First-principles data

At the MS0 level, orthorhombic HfTiRu in Cmcm, No. 63 (remark: doubtful: it includes the strain energy of another functional's geometry) shows a formation energy from the elements of -0.53 eV atom⁻¹.